Simulation summary

When a sheet of SnAt2 (2L, θ = 180°, At atop Sn) is calculated with hybrid DFT (HSE06), the EA is 3.77 eV. We ran vdW-DF-cx on a sheet of LaFI2 (2L, parallel, top-layer I over bottom-layer La) and found that its EA is 3.88 eV. When a sheet of PbAt2 (2L, θ = 180°, At atop Pb) is calculated with TASK, the EA is 2.95 eV. When a sheet of GaSe (two monolayers in the same orientation, selenium above selenium) is calculated with r²SCAN+D4, the EA is 3.74 eV. We ran DFT (LDA) on a sheet of CdBr2 (2L, θ = 180°, Br atop Cd) and found that its EA is 4.28 eV. We ran mTASK on a sheet of Sc2Se3 (2L, parallel, top-layer Se over bottom-layer Sc) and found that its EA is 4.32 eV. We ran vdW-DF-C09 on a sheet of LuOBr (2L, parallel, top-layer Br over bottom-layer O) and found that its EA is 3.45 eV. We ran PBEsol+D3(BJ) on a sheet of GaTeSiAs (2L, parallel, top-layer Te over bottom-layer Si) (remark: doubtful) and found that its EA is 4.65 eV.